Computed values

## SrHgAl (space group Imm2, no. 44)
r²SCAN results
V_zz at the Hg nucleus: 45.2 ×10²¹ V/m²
asymmetry parameter of the electric field gradient at Hg: 0.15
magnitude of the Hg quadrupole coupling constant: 423 MHz
position of the highest-frequency peak in the mercury NQR spectrum: 212 MHz

## Ca2Pt6ZnB (space group R-3m, no. 166)
r²SCAN results
V_zz at the Pt nucleus: -28.7 ×10²¹ V/m²
asymmetry parameter of the electric field gradient at Pt: 0.04

## NiAuGe2 (space group P-3m1, no. 164)
r²SCAN results
V_zz at the Au nucleus: -24.8 ×10²¹ V/m²
asymmetry parameter of the electric field gradient at Au: 0.00

## Sr3CoIrO6 (space group C2/c, no. 15)
r2SCAN+U results
V_zz at the Ir nucleus: -29.6 ×10²¹ V/m²
asymmetry parameter of the electric field gradient at Ir: 0.43